Computed values

Q: What does DFT-r2SCAN give for AgInP$_{2}$O$_{7}$ (P2$_{1}$/c)?
A: The electron density-of-states effective mass is 0.46 m_0, the conduction-band effective DOS at 300 K is 7.9e+18 cm⁻³, the splitting between the lowest and second-lowest conduction bands is 1.63 eV, the hole effective mass is 11 m_0, the m*$_{DOS}$,h is 9.5 m_0 and the N$_{v}$ at 300 K is 7.3e+20 cm⁻³.

Q: What does DFT-r2SCAN give for Ra$_{2}$LaPaO$_{6}$ (Fm$\bar{3}$m)?
A: The electron density-of-states effective mass is 35 m_0, the conduction-band effective DOS at 300 K is 5.1e+21 cm⁻³, the splitting between the lowest and second-lowest conduction bands is 0.34 eV, the hole effective mass is 0.88 m_0, the m*$_{DOS}$,h is 4.5 m_0 and the N$_{v}$ at 300 K is 2.4e+20 cm⁻³.

Q: What does r2SCAN+rVV10 give for CsSr$_{2}$Cl$_{5}$ (Immm)?
A: The electron density-of-states effective mass is 0.78 m_0, the conduction-band effective DOS at 300 K is 1.7e+19 cm⁻³, the splitting between the lowest and second-lowest conduction bands is 0.61 eV, the hole effective mass is 12 m_0, the m*$_{DOS}$,h is 11 m_0 and the N$_{v}$ at 300 K is 9.4e+20 cm⁻³.

Task: estimate the DFT-r2SCAN result for CaSc$_{2}$ZrO$_{6}$ (R3).
Answer: electron density-of-states effective mass 16 m_0, conduction-band effective DOS at 300 K 1.6e+21 cm⁻³, splitting between the lowest and second-lowest conduction bands 0.01 eV, hole effective mass 3.8 m_0, m*$_{DOS}$,h 8.7 m_0 and N$_{v}$ at 300 K 6.4e+20 cm⁻³

Task: estimate the r2SCAN+rVV10 result for RaCa$_{4}$Te$_{5}$ (C2/m).
Answer: electron density-of-states effective mass 0.80 m_0, conduction-band effective DOS at 300 K 1.8e+19 cm⁻³, splitting between the lowest and second-lowest conduction bands 0.91 eV, hole effective mass 0.67 m_0, m*$_{DOS}$,h 0.92 m_0 and N$_{v}$ at 300 K 2.2e+19 cm⁻³

Q: What does r2SCAN+U+rVV10 give for NaSn$_{2}$VCl$_{8}$ (P2/m)?
A: The electron density-of-states effective mass is 7.6 m_0, the conduction-band effective DOS at 300 K is 5.2e+20 cm⁻³, the energy of the next same-spin conduction band above the lowest conduction band is 1.17 eV, the hole effective mass is 1.3 m_0, the m*$_{DOS}$,h is 1.3 m_0 and the N$_{v}$ at 300 K is 3.8e+19 cm⁻³.

Q: What does DFT-r2SCAN give for Li$_{2}$GaBS$_{4}$ (I$\bar{4}$)?
A: The electron density-of-states effective mass is 0.47 m_0, the conduction-band effective DOS at 300 K is 8e+18 cm⁻³, the splitting between the lowest and second-lowest conduction bands is 0.79 eV, the hole effective mass is 0.78 m_0, the m*$_{DOS}$,h is 0.73 m_0 and the N$_{v}$ at 300 K is 1.6e+19 cm⁻³.

Task: estimate the DFT-r2SCAN result for RbKSc$_{2}$S$_{4}$ (P$\bar{6}$m2).
Answer: electron density-of-states effective mass 1.9 m_0, conduction-band effective DOS at 300 K 6.4e+19 cm⁻³, splitting between the lowest and second-lowest conduction bands 0.15 eV, hole effective mass 0.86 m_0, m*$_{DOS}$,h 3.0 m_0 and N$_{v}$ at 300 K 1.3e+20 cm⁻³

Q: What does r2SCAN+rVV10 give for Zn$_{2}$PdCl$_{6}$ (C2/c)?
A: The electron density-of-states effective mass is 9.3 m_0, the conduction-band effective DOS at 300 K is 7.1e+20 cm⁻³, the splitting between the lowest and second-lowest conduction bands is 0.00 eV, the hole effective mass is 10 m_0, the m*$_{DOS}$,h is 15 m_0 and the N$_{v}$ at 300 K is 1.4e+21 cm⁻³.

Task: estimate the DFT-r2SCAN result for Ca$_{3}$MoN$_{4}$ (Pnma).
Answer: electron density-of-states effective mass 1.1 m_0, conduction-band effective DOS at 300 K 3e+19 cm⁻³, splitting between the lowest and second-lowest conduction bands 0.29 eV, hole effective mass 2.2 m_0, m*$_{DOS}$,h 4.8 m_0 and N$_{v}$ at 300 K 2.6e+20 cm⁻³

Task: estimate the r2SCAN+U result for Ba2AlV2F11 (P32).
Answer: electron density-of-states effective mass 0.71 m_0, conduction-band effective DOS at 300 K 1.5e+19 cm⁻³, energy of the next same-spin conduction band above the lowest conduction band 0.17 eV, separation between E$_{c}$↑ and E$_{c}$↓ 0.18 eV, m*$_{DOS}$,h 24 m_0 and N$_{v}$ at 300 K 2.9e+21 cm⁻³

Task: estimate the r2SCAN+U result for Mn$_{2}$HfWO$_{8}$ (Cmmm).
Answer: electron density-of-states effective mass 2.8 m_0, conduction-band effective DOS at 300 K 1.2e+20 cm⁻³, energy of the next same-spin conduction band above the lowest conduction band 0.62 eV, hole effective mass 1.5 m_0, m*$_{DOS}$,h 2.1 m_0 and N$_{v}$ at 300 K 7.6e+19 cm⁻³

Task: estimate the r2SCAN+rVV10 result for SrScInCl$_{6}$ (P$\bar{3}$1c).
Answer: electron density-of-states effective mass 4.9 m_0, conduction-band effective DOS at 300 K 2.7e+20 cm⁻³, splitting between the lowest and second-lowest conduction bands 0.03 eV, hole effective mass 0.95 m_0, m*$_{DOS}$,h 0.90 m_0 and N$_{v}$ at 300 K 2.1e+19 cm⁻³

Task: estimate the DFT-r2SCAN result for Na$_{6}$AuF$_{12}$ (P$\bar{1}$).
Answer: electron density-of-states effective mass 16 m_0, conduction-band effective DOS at 300 K 1.5e+21 cm⁻³, energy of the next same-spin conduction band above the lowest conduction band 0.00 eV, separation between E$_{c}$↑ and E$_{c}$↓ 0.02 eV, m*$_{DOS}$,h 20 m_0 and N$_{v}$ at 300 K 2.2e+21 cm⁻³

Task: estimate the r2SCAN+rVV10 result for EuZnCl$_{4}$ (I4$_{1}$/a).
Answer: electron density-of-states effective mass 0.32 m_0, conduction-band effective DOS at 300 K 4.6e+18 cm⁻³, energy of the next same-spin conduction band above the lowest conduction band 0.97 eV, separation between E$_{c}$↑ and E$_{c}$↓ 0.15 eV and separation of the two highest valence bands in the VBM spin channel 0.00 eV

Q: What does r2SCAN+rVV10 give for C$_{10}$H$_{10}$N$_{4}$ (P$\bar{1}$)?
A: The electron density-of-states effective mass is 4.8 m_0, the conduction-band effective DOS at 300 K is 2.6e+20 cm⁻³, the splitting between the lowest and second-lowest conduction bands is 0.21 eV, the hole effective mass is 16 m_0, the m*$_{DOS}$,h is 11 m_0 and the N$_{v}$ at 300 K is 9.3e+20 cm⁻³.